First-principles data

PBEsol+SOC gives the (100) surface of EuPtGe3 (I4mm) (6.7 Å film) an average DOS within approximately ±0.2 eV of the Fermi level of 1.141 states/eV per atom, a largest local spin magnetic moment μ_spin of 6.507 Bohr magnetons and a maximum absolute site-resolved orbital moment m_orb of 0.490 Bohr magnetons.

DFT-HSE06 gives the tetragonal MoPt(101) surface (P4/mmm, tetragonal) (thickness t = 9.0 Å) an average DOS within approximately ±0.2 eV of the Fermi level of 0.652 states/eV per atom.